DFT results

Compound	Case	Method	Remark	Energy relative to the bulk rutile (P42/mnm) phase [meV per cation]	Energy of the crystal that it was cut from relative to the bulk rutile (P42/mnm) phase [meV per cation]
freestanding anatase (I41/amd) TiO₂ (110) slab with 12 cation layers	clean surface	r2SCAN on r2SCAN+rVV10 geometries	not checked against measurements; these methods wrongly put other TiO2 phases below rutile	308.7	-42.5